Computed values

According to Meep, on r2SCAN+U with the gap of HSE06, TaV₃O₆ in R3 (gap: HSE06, wavelength: 204, period: 106, width: 32, height: 158) has a wire-grid extinction ratio (ER) at λ = 204 nm of 18.9 dB and a transmittance of the wire-grid polariser at a wavelength of 204 nm of 31 %.